DFT results

1. Al(CH3)2F* on Pt(111): rev-vdW-DF2 (remark: this method missed its lab check on binding energies; a bond is so stretched that an adsorbate may be little more than its pieces) Gibbs adsorption energy within the harmonic approximation at 200 °C and 10 Pa -0.92 eV, Gibbs adsorption energy within the harmonic approximation at 300 °C and 10 Pa -0.64 eV, Gibbs adsorption energy within the harmonic approximation at 400 °C and 10 Pa -0.36 eV